Calculated properties

CO2-III
functional: mBEEF
theoretical band gap: 7.15 eV

Cd6ZnTe7 (R3m)
functional: HSE06 hybrid DFT
theoretical band gap: 1.51 eV

Ga2STe2 (C2/m)
functional: HSE06+D3(BJ)
theoretical band gap: 1.59 eV

Zr3TiO8 (P-43m), under biaxial strain of +1.2% in the (001) plane
functional: r2SCAN meta-GGA
theoretical band gap: 3.81 eV

BaMg2LaFe (P4/mmm)
functional: PBEsol+DMFT
theoretical band gap: 0.00 eV

Al3Cu4 (I4/mmm), +0.5% uniaxial deformation along [001]
functional: AM05
theoretical band gap: 0.00 eV
experiment: unstrained Al3Cu4 (monoclinic): band gap = 0 eV (metallic, no gap)

Ag3HfF7 (R3m)
functional: HSE06 hybrid DFT
theoretical band gap: 3.25 eV

Sc6AlGaO2 (Fmmm), -1.5% uniaxial deformation along [010]
functional: HSE06 hybrid DFT
theoretical band gap: 0.00 eV